First-principles data

HSE06-D3(BJ)//r2SCAN+rVV10 run on bare a-Al₂O₃, reaction MoOCl4 → MoOCl3* + Cl*, 1.11 nm² cell (remark: not checked against measurements; one patch of a glass that a learned potential made) finished: reaction energy from the separated reactants to the adsorbed products, with the surface annealed = -3.29 eV
optB88-vdW//r2SCAN+rVV10 run on clean Cu(111), reaction Ru(EtCp)(NC4H4) → Ru(EtCp)* + NC4H4* (Ru(EtCp)(NC4H4) = (ethylcyclopentadienyl)(pyrrolyl)ruthenium), 0.88 nm² cell (remark: not checked against measurements) finished: energy change of reaction from isolated reactants to adsorbed products = -0.88 eV
RPBE//rev-vdW-DF2 run on cyclo[CCCH(O)CCHCH](ads) → CCHCHCCCHO(ads) on Mo(111) (remark: not checked against measurements) finished: surface reaction energy ΔE, each adsorbate in its own cell = -1.21 eV
rev-vdW-DF2 run on elementary step O₃* → O₂* + O* on O-covered Ru(0001) with 9.8 preadsorbed O atoms per nm², 1.02 nm² cell (remark: not checked against measurements; an adsorbed state may be short-lived; it may split as it lands) finished: surface reaction energy ΔE, each adsorbate in its own cell = -2.14 eV
rev-vdW-DF2 run on reaction TiBr₄* + AlH₂* → AlH₂Br* + TiBr₃* on the Al-terminated Al₃Ti(110) surface (remark: this method puts whole depositions too far uphill; the program warned about an electronic state) finished: surface reaction energy ΔE, each adsorbate in its own cell = -0.06 eV
ωB97M-V//r2SCAN+rVV10 run on amorphous SiO2 with 4.1 OH per nm², reaction O-[C3H9Si]* + Ru(EtCp)2 → O-Ru(EtCp)* + [C3H9Si]EtCp (Ru(EtCp)2 = bis(ethylcyclopentadienyl)ruthenium) at a full inhibitor layer of (dimethylamino)trimethylsilane (bound by SiMe3(NMe2) + H* → SiC3H9* + C2H7N; 2.8 per nm²), less one molecule per cell,, 1.45 nm² cell (remark: not checked against measurements; one patch of a glass that a learned potential made; the slab has a lower form) finished: energy change of reaction from isolated reactants to adsorbed products = 2.75 eV
r2SCAN+rVV10 run on amorphous HfO2 with 6.7 OH per nm², reaction Hf(NMe2)4 → HfC8H24N4(H)* (in which the surface's O-H bond parts, with what it took from the surface in brackets; Hf(NMe2)4 = tetrakis(dimethylamido)hafnium) at a full inhibitor layer of ethanethiol (bound by EtSH + OH* → C2H5S* + H2O; 3.3 per nm²), 1.19 nm² cell (remark: not checked against measurements; one patch of a glass that a learned potential made) finished: energy change of reaction from isolated reactants to adsorbed products = -1.45 eV
optB88-vdW//r2SCAN+rVV10 run on bare W(110), reaction Mo(MeCp)(CO)2(NO) → O* + C8H7MoNO2* (Mo(MeCp)(CO)2(NO) = dicarbonyl(methylcyclopentadienyl)(nitrosyl)molybdenum) at a full inhibitor layer of butanethiol (bound by BuSH → C4H9* + S* + ½ H2; 2.7 per nm²), less one molecule per cell,, 1.48 nm² cell (remark: not checked against measurements; other bonds change too) finished: energy change of reaction from isolated reactants to adsorbed products = -8.34 eV
optB88-vdW//rev-vdW-DF2 run on C₂H₅* → CH₃* + CH₂* on Si-terminated tetragonal WSi₂(112) (remark: not checked against measurements; the surface itself rearranges) finished: surface reaction energy ΔE, each adsorbate in its own cell = -0.05 eV
r2SCAN+rVV10//rev-vdW-DF2 run on the reaction SiI3N(CH3)2* → SiI2N(CH3)2* + I* on Si-terminated tetragonal MoSi2(112) (remark: not checked against measurements) finished: surface reaction energy ΔE, each adsorbate in its own cell = -1.80 eV
r2SCAN+rVV10 run on OH-containing amorphous SiO₂ (OH/Si molar ratio 1/6, cell composition Si₃₆O₇₅H₆), reaction Si-OH + HF → Si-F + H2O of one molecule with one Si-OH bond, lowest found in a search over such bonds (remark: this method missed its lab check on reaction energies; the glass is a bond-switching model) finished: energy change on reaction (starting from the free gas and the empty glass, by-product lost to the gas phase, negative if energetically favoured) = -0.38 eV
RPBE//rev-vdW-DF2 run on transfer of one CH₃CH(CH₂)CH₃ ligand from adsorbed Al(CH₃CH(CH₂)CH₃)2(Me-amd) to the Al/Rh-terminated RhAl(110) surface to leave adsorbed Al(CH₃CH(CH₂)CH₃)(Me-amd), Me-amd: N,N'-dimethylacetamidinate (remark: this method puts whole depositions too far uphill) finished: surface reaction energy ΔE, each adsorbate in its own cell = -0.91 eV
optB88-vdW//rev-vdW-DF2 run on reaction Co(CH3CH(CH2)CH3)(tmeda)Cl* + H* → Co(tmeda)Cl* + CH3CH(CH3)CH3* on Al/Co-terminated CoAl(110), tmeda: tetramethylethylenediamine (remark: this method puts whole depositions too far uphill; a bond is so stretched that an adsorbate may be little more than its pieces) finished: surface reaction energy ΔE, each adsorbate in its own cell = -0.60 eV
rev-vdW-DF2 on r2SCAN+rVV10 geometries run on FSG (SiOF) with 7 at.% F (modeled as Si₃₆F₈O₆₈), reaction Si-O + HCl → Si-Cl + H-O of one molecule with one Si-O bond, lowest found in a search over such bonds (remark: the same calculation in r2SCAN+rVV10 missed its lab check on reaction energies; the glass is a bond-switching model) finished: energy change on reaction, starting from the free gas and the gas-free glass (negative when favoured) = -0.22 eV
optB88-vdW//rev-vdW-DF2 run on the reaction SiCH3* → CH3* + Si* on Si-terminated CoSi2(111) precovered with 16.1 Si per nm², 1.12 nm² cell (remark: not checked against measurements) finished: surface reaction energy ΔE, each adsorbate in its own cell = -0.29 eV
rev-vdW-DF2//r2SCAN+rVV10 run on amorphous Si3N4 with 4.3 NH2 and 4.3 NH per nm², reaction Mo(CO)6 → Mo(CO)5* + CO at a full inhibitor layer of butyltrihydroxysilane (bound by Si(nBu)(OH)3 + NH2* → SiC4H11O3* + NH3; 3.4 per nm²), less one molecule per cell,, 1.16 nm² cell (remark: not checked against measurements; its edge-sharing tetrahedra may be unusually reactive; one patch of a glass that a learned potential made; the reference layer relaxed to a lower form; the slab has a lower form) finished: energy change of reaction from isolated reactants to adsorbed products = 0.99 eV, overall reaction energy, separated reactants to separated products = 0.78 eV
optB88-vdW//rev-vdW-DF2 run on SiCl₃OC(CH₃)(CHC(CH₃)(O))* → acac* + SiCl₃* on Ni/Si-terminated NiSi(111), acac: acetylacetonate (remark: not checked against measurements; a lower, chelated state may have been missed) finished: surface reaction energy ΔE, each adsorbate in its own cell = -0.76 eV
rev-vdW-DF2 run on the reaction CHCCHC* + O* → CCHCC* + OH* on Co(0001) (remark: not checked against measurements) finished: surface reaction energy ΔE, each adsorbate in its own cell = 0.68 eV
RPBE//rev-vdW-DF2 run on HCO* → CO* + H* on Rh(111) precovered with 6.0 × 10¹⁴ CO cm⁻², 1.01 nm² cell (remark: not checked against measurements) finished: surface reaction energy ΔE, each adsorbate in its own cell = -1.01 eV
PBE0-D3(BJ) on r2SCAN+rVV10 geometries run on amorphous SiBCN containing 8 atomic percent hydrogen (modeled as Si₂₈B₂₄N₅₄C₈H₁₀), reaction Si-C + H2O → Si-OH + H-C of one molecule with one Si-C bond, at one 1.93 Å bond picked for a low transition state, with the attacked Si bonded to 3 N and 1 C, and the leaving C to 2 B and 2 Si at angles of 95°, 112° and 129° to the bond (remark: the same calculation in r2SCAN+rVV10 missed its lab check on reaction energies; the glass is a bond-switching model; this glass's gap and easiest reactions may be those of defects) finished: energy change on reaction, starting from the free gas and the gas-free glass (negative when favoured) = -1.33 eV
r2SCAN+rVV10//rev-vdW-DF2 run on CH₂NH(ads) → CHNH(ads) + H(ads) on Si-terminated C54-phase TiSi₂(111) (remark: not checked against measurements) finished: surface reaction energy ΔE, each adsorbate in its own cell = 0.16 eV
r2SCAN+rVV10 run on bare TiN(100), reaction Mo(MeCp)(CO)2(NO) → O* + C8H7MoNO2* (Mo(MeCp)(CO)2(NO) = dicarbonyl(methylcyclopentadienyl)(nitrosyl)molybdenum) at a full inhibitor layer of acetylacetone (enol) (bound by Hacac → C5H7O2* + ½ H2; 3.4 per nm²), less one molecule per cell,, 1.78 nm² cell (remark: not checked against measurements) finished: energy change of reaction from isolated reactants to adsorbed products = -3.27 eV
RPBE//rev-vdW-DF2 run on the reaction IrCl3* → IrCl2* + Cl* on Ir(111) (remark: this method puts whole depositions too far uphill; a bond is so stretched that an adsorbate may be little more than its pieces) finished: surface reaction energy ΔE, each adsorbate in its own cell = -0.23 eV
RPBE//r2SCAN+rVV10 run on hydroxylated monoclinic ZrO₂(1̄11), with 4.5 bridging OH per nm², etch step *Zr + *OH + HBr(g) → *Zr-Br + H2O(g) (HBr turning OH into H2O), 1.33 nm² cell (remark: not checked against measurements) finished: overall reaction energy, separated reactants to separated products = -0.62 eV